1. bare c-TaN(100) (distorted), reaction HfCl4 → HfCl3* + Cl* at a full inhibitor layer of pyridine (bound by pyridine → C5H4N* + ½ H2; 5.2 per nm²), lateral cell area: 1.54 nm²: rev-vdW-DF2//r2SCAN+rVV10 (remark: not checked against measurements; the ideal slab's distortion is peculiar to this cell; the reference layer relaxed to a lower form) reaction energy (from the separated reactants to the adsorbed products) 1.68 eV
2. clean tungsten (110) surface, reaction MoO2(acac)2 → MoO(acac)2* + O* (MoO2(acac)2 = bis(acetylacetonato)dioxomolybdenum) at a full inhibitor layer of acetic acid (bound by AcOH → C2H3O2* + ½ H2; 7.4 per nm²), less one molecule per cell,, lateral cell area: 1.48 nm²: optB88-vdW//r2SCAN+rVV10 (remark: not checked against measurements; the inhibitors move aside, over an unknown barrier) reaction energy (from the separated reactants to the adsorbed products) -1.09 eV
3. bare Ru(0001), reaction HfCp2Me2 → C12H15Hf* + H* (by C-H scission; HfCp2Me2 = bis(cyclopentadienyl)dimethylhafnium) at a full inhibitor layer of bis(dimethylamino)dimethylsilane (bound by SiMe2(NMe2)2 → SiC6H17N2* + ½ H2; 1.9 per nm²), 1.57 nm² cell: optB88-vdW//r2SCAN+rVV10 (remark: not checked against measurements; the inhibitors move aside, over an unknown barrier) reaction energy (from the separated reactants to the adsorbed products) 0.33 eV
4. silicon (100) surface, 2×1 dimer reconstruction, with one hydrogen atom on each dimer atom, reaction Si-H* + Hf(OiPr)4 → Si-OiPr* + HfH(OiPr)3 (Hf(OiPr)4 = tetraisopropoxohafnium), lateral cell area: 2.36 nm²: r2SCAN+rVV10 (remark: not checked against measurements) reaction energy (from the separated reactants to the adsorbed products) -0.44 eV, reaction energy (from the separated reactants to the separated products) 0.69 eV, desorption energy of the gaseous product 1.13 eV
5. amorphous SiO2 film surface with an areal OH density of 4.1/nm², reaction C10H23Si* + H2 → C10H24Si + H* at a full inhibitor layer of (dimethylamino)dimethyl(octyl)silane (bound by SiMe2(nOct)(NMe2) + H* → SiC10H23* + C2H7N; 2.8 per nm²), lateral cell area: 1.45 nm²: ωB97M-V//r2SCAN+rVV10 (remark: r2SCAN+rVV10 missed its lab check on layers' densities and losses; one patch of a glass that a learned potential made; the reference surface relaxed to a lower form; the slab has a lower form) reaction energy (from the separated reactants to the adsorbed products) 0.97 eV, reaction energy (from the separated reactants to the separated products) 2.16 eV, desorption energy of the gaseous product 1.19 eV
6. bare TiN(100), reaction Mo(CO)6 → Mo(CO)5* + CO* at a full inhibitor layer of trimethoxy(propyl)silane (bound by Si(nPr)(OMe)3 → SiC5H13O2* + CH3O*; 1.7 per nm²), 1.78 nm² cell: r2SCAN+rVV10 (remark: not checked against measurements) reaction energy (from the separated reactants to the adsorbed products) -0.65 eV
7. amorphous MoO3 with 4.1 OH per nm² (a model of molybdenum's native oxide), carrying the product of O-H* + Ru(tmm)(CO)3 → O-Ru(CO)3(tmm·H)*, reaction Ru(CO)3(tmm·H)* + H2 → RuH(CO)3(tmm·H)* + H* (with that H on an atom that held the fragment), lateral cell area: 1.46 nm²: optB88-vdW//r2SCAN+rVV10 (remark: not checked against measurements; one patch of a glass that a learned potential made; the path was followed in a higher electronic state) reaction energy (from the separated reactants to the adsorbed products) 0.86 eV
8. bare Pt(111), reaction Ru(tmm)(CO)3 → Ru(tmm)(CO)2* + CO* (Ru(tmm)(CO)3 = tricarbonyl(trimethylenemethane)ruthenium) at a full inhibitor layer of butylphosphonic acid (bound by BuPO3H2 → PC4H10O3* + ½ H2; 4.8 per nm²), less one molecule per cell,, 1.67 nm² cell: rev-vdW-DF2//r2SCAN+rVV10 (remark: not checked against measurements; the reference layer relaxed to a lower form) reaction energy (from the separated reactants to the adsorbed products) -0.61 eV